Calculated properties

monoclinic Sb2OSeS in #12 / r²SCAN+rVV10 / bulk modulus K 27 GPa
monoclinic Co(SCN)2 in #12 / r2SCAN meta-GGA / bulk modulus K 20 GPa
tau-Hf2Ni21B6 / r2SCAN meta-GGA / bulk modulus K 246 GPa
orthorhombic SrCa3O4 in #65 / DFT (PBEsol) / bulk modulus K 109 GPa
orthorhombic Th5Ge4Se in #71 / r2SCAN meta-GGA / bulk modulus K 93 GPa
hexagonal BaZnPb in #194 / r²SCAN+rVV10 / bulk modulus K 37 GPa
defect chalcopyrite CdIn2Te4 in #82 / r²SCAN+rVV10 / bulk modulus K 29 GPa
monoclinic Ag2GaAlSe2S2 in #5 / r2SCAN meta-GGA / bulk modulus K 61 GPa
BaAu2SiSe4 in C2221 / r²SCAN+rVV10 / bulk modulus K 36 GPa
monoclinic Gd5C2Cl9 in #14 / r2SCAN meta-GGA / bulk modulus K 17 GPa
orthorhombic Y2CuGaGe2 in #44 / r2SCAN meta-GGA / bulk modulus K 94 GPa
orthorhombic TmNi6Ge6 in #71 / r2SCAN meta-GGA / bulk modulus K 154 GPa
cubic MgTe in #225 / r2SCAN meta-GGA / bulk modulus K 50 GPa
Hf3Zr2Si4 in P21/c / r2SCAN meta-GGA / bulk modulus K 149 GPa
K2GeSe3 in P-1 / r²SCAN+rVV10 / bulk modulus K 18 GPa
monoclinic Ca2Ru3O8 in #12 / r2SCAN meta-GGA / bulk modulus K 136 GPa
tetragonal MgSn in #123 / r2SCAN meta-GGA / bulk modulus K 51 GPa
K2CdGeS4 in I-42m / r²SCAN+rVV10 / bulk modulus K 31 GPa
orthorhombic Ca2Cu2Si3 in #63 / r2SCAN meta-GGA / bulk modulus K 83 GPa
tetragonal MgRhBi in #136 / r²SCAN+rVV10 / bulk modulus K 85 GPa
monoclinic Ag2ZnSiS4 in #7 / r²SCAN+rVV10 / bulk modulus K 71 GPa
rhombohedral Sr2Rh3Zn in #166 / r2SCAN meta-GGA / bulk modulus K 100 GPa
hexagonal ZrNbHgC in #186 / r2SCAN meta-GGA / bulk modulus K 147 GPa
rhombohedral MgNiF6 in #148 / r2SCAN meta-GGA / bulk modulus K 45 GPa